Task: estimate the HISS result for the (010) face of LaYIrGa (Amm2, No. 38) (10.4 Å film).
Answer: WF 2.91 eV

Q: What does PBEsol give for Bi substituting for Sn (next to 4 S and 2 Te) in a sheet of Sn2S3Te (1 in 12)?
A: The WF is 5.84 eV.

Task: estimate the PBEsol result for the (10-10) face of Hf3PtCu2Zn3 (P-62m, No. 189) (17.7 Å film).
Answer: WF 3.92 eV

Task: estimate the PBEsol result for a (100) film of Sr4Sb2N (about 10 Å thick (on the ordered crystal's own axes), with P for the outermost Sb).
Answer: WF 3.13 eV

Q: What does r²SCAN give for a (100) film of NiAu5 (about 13 Å thick ({100} on the underlying tetragonal axes), with Cu for the outermost Au)?
A: The WF is 4.68 eV.

Task: estimate the PBEsol result for the (100) surface of TaRuCu2 (I4/mmm) (9.1 Å film).
Answer: WF 4.60 eV

Task: estimate the PBEsol result for the (0001) surface of Fe3Pt (R-3m) (4.3 Å film).
Answer: WF 4.53 eV

Task: estimate the rev-vdW-DF2 result for the (100) surface of Pd4Ge (Cmmm) (6.0 Å film).
Answer: WF 5.03 eV

Q: What does r²SCAN give for a (110) film of Sr4Mg3Zn2 (about 8 Å thick (on the ordered crystal's own axes))?
A: The WF is 2.61 eV.

Task: estimate the PBEsol result for the (10-10) face of Y3As2Bi (P-3m1, No. 164) (3.6 Å film).
Answer: WF 3.98 eV

Task: estimate the rMS-RPBEl result for a (10-10) film of BaGa5 (about 8 Å thick).
Answer: WF 3.83 eV

Q: What does TASK give for the (001) face of RuAsSe (P21/c, No. 14) (8.5 Å film) (remark: doubtful)?
A: The WF is 4.67 eV.

Q: What does r²SCAN give for the (110) face of Zr5Ru4Cu (P4/mmm, No. 123) (9.1 Å film)?
A: The WF is 4.20 eV.

Q: What does r²SCAN+D3(BJ) give for a sheet of aluminium selenide (P3m1, No. 156) (2 layers) (remark: doubtful)?
A: The WF is 6.84 eV.

Task: estimate the BEEF-vdW result for the (11-20) face of HfAuIn (P-6m2, No. 187) (7.0 Å film).
Answer: WF 4.52 eV

Task: estimate the r²SCAN+D3(BJ)-ATM result for the (11-20) face of MgPt2Zn2Ga2 (R-3m, No. 166) (10.8 Å film).
Answer: WF 4.57 eV

Task: estimate the r²SCAN+rVV10 result for the (001) face of Hf2TiC2 (C2/m, No. 12) (5.9 Å film).
Answer: WF 2.91 eV

Task: estimate the HSE06 result for the (101) face of NbGa (I41/amd, No. 141) (10.7 Å film).
Answer: WF 3.91 eV

Task: estimate the PBEsol result for the (101) face of Co2Cu2Al (I4/mmm, No. 139) (8.2 Å film).
Answer: WF 4.38 eV

Q: What does PBEsol give for the (100) face of MgTiNi (P4/nmm, No. 129) (6.0 Å film)?
A: The WF is 3.75 eV.

Task: estimate the HSE12 result for a (101) film of Au2In (about 9 Å thick, with Cu for the outermost In) (remark: doubtful: this k-mesh is coarse for a metal).
Answer: WF 4.94 eV

Q: What does r²SCAN give for the (110) face of YAu4 (C2/m, No. 12) (10.6 Å film)?
A: The WF is 4.71 eV.

Q: What does PBEsol give for the (010) face of In2TeMoO8 (Cmmm, No. 65) (3.5 Å film) (remark: doubtful)?
A: The WF is 4.93 eV.

Task: estimate the r²SCAN result for the (11-20) face of Ti4C2SSe (P-6m2, No. 187) (4.8 Å film).
Answer: WF 3.97 eV

Q: What does PBEsol give for the (100) face of CuInSn (P4/nmm, No. 129) (11.2 Å film)?
A: The WF is 4.34 eV.

Q: What does PBEsol give for the (11-20) surface of InVSe2 (P-6m2) (9.8 Å film)?
A: The WF is 4.50 eV.

Task: estimate the r²SCAN result for the (001) face of metallic rhodium (13.2 Å film).
Answer: WF 5.08 eV
Measurements on Rh (Fm-3m) find a work function of 4.98 eV (thermionic).

Q: What does HSE06+D3(BJ) give for a sheet of ScIBr (P21/m) (3 layers)?
A: The WF is 3.16 eV.

Q: What does r²SCAN give for the (10-11) face of Mg7In2 (P-31m, No. 162) (8.1 Å film)?
A: The WF is 3.75 eV.

Task: estimate the vdW-DF2 result for the (010) face of HfCoSi (Pnma, No. 62) (3.8 Å film).
Answer: WF 4.57 eV

Task: estimate the PBEsol result for the (110) face of Ag3Cu2 (P4mm, No. 99) (8.1 Å film).
Answer: WF 4.55 eV

Q: What does r²SCAN+SOC give for the (10-10) face of Mg3Y3AuCu2 (P-62m, No. 189) (6.4 Å film)?
A: The WF is 2.98 eV.